Calculated properties

We ran the study of adsorption in HSE06+D4 (starting from r2SCAN+rVV10's structures) on FeC₃O₃S(001) surface (space group P-1) and found that its E_ads(H) from HSE06+D4 is 0.52 eV.